1. RuSc2MgC (space group No. 123), neutral Mg vacancy, 30-atom simulation cell, with respect to the elemental phases: GGA-PBEsol energy of formation 1.36 eV
2. YCaSeS (space group No. 160), neutral Y self-interstitial, 28-atom simulation cell, with respect to the elemental phases: LDA (remark: doubtful: it includes the strain energy of another functional's geometry) energy of formation 4.10 eV
3. Ru2W2NbTa3 (space group No. 25), neutral Ru vacancy, 32-atom simulation cell, with respect to the elemental phases: PET-OMat-S (machine-learned potential) energy of formation 2.54 eV
4. Au2CaSr2 (space group No. 127), neutral Au vacancy, 40-atom simulation cell, with respect to the elemental phases: r2SCAN+SOC (remark: doubtful: it includes the strain energy of another functional's geometry) energy of formation 1.76 eV
5. Co2Ru4NbTa (space group No. 123), neutral antisite Nb on the Ta sublattice, 32-atom simulation cell, with respect to the elemental phases: MACE-MPA-0 (machine-learned potential) energy of formation 0.34 eV
6. GaMnCu2Se4 (space group No. 121), neutral antisite Cu on the Mn sublattice, 32-atom simulation cell, with respect to the elemental phases: r²SCAN (remark: doubtful: it includes the strain energy of another functional's geometry) energy of formation 1.43 eV
7. AlInPAs (space group No. 1), neutral Al vacancy (next to 3 As and 1 P), 32-atom simulation cell, with respect to the elemental phases: GGA-PBEsol energy of formation 3.87 eV
8. SnIn5Y2 (space group No. 55), neutral O interstitial, 32-atom simulation cell, with respect to the elemental phases: r²SCAN energy of formation -2.39 eV
9. Mn3Hf2Ge (space group No. 166), neutral Mn vacancy, 24-atom simulation cell, with respect to the elemental phases: r²SCAN (remark: doubtful) energy of formation 1.95 eV
10. YRuSi (space group P4/nmm), neutral Y-on-Ru antisite, 24-atom cell, from the pure elements: SCAN+rVV10 (remark: doubtful: it includes the strain energy of another functional's geometry) energy of formation 3.08 eV
11. Al2Ga2InP5 (space group No. 119), neutral Cu interstitial, 30-atom simulation cell, with respect to the elemental phases: GGA-PBEsol energy of formation 1.71 eV
12. TiRu3Al2 (space group P4/mmm), neutral Ru-on-Al antisite, 24-atom cell, from the pure elements: r²SCAN (remark: doubtful) energy of formation 2.24 eV
13. Ta4Ru5Zn (space group P4/mmm), neutral Ta vacancy (8-fold site), 40-atom cell, from the pure elements: GGA-PBEsol energy of formation 0.95 eV
14. UCu2As2 (space group P-3m1), neutral As-on-Cu antisite, 30-atom cell, from the pure elements: rVV10 (remark: doubtful: it includes the strain energy of another functional's geometry) energy of formation 1.71 eV
15. IrScBaO6 (space group No. 149), neutral Li interstitial, 27-atom simulation cell, with respect to the elemental phases: r²SCAN (remark: doubtful) energy of formation -3.57 eV
16. Co4NbTa (space group No. 187), neutral Nb vacancy, 36-atom simulation cell, with respect to the elemental phases: r²SCAN energy of formation 2.25 eV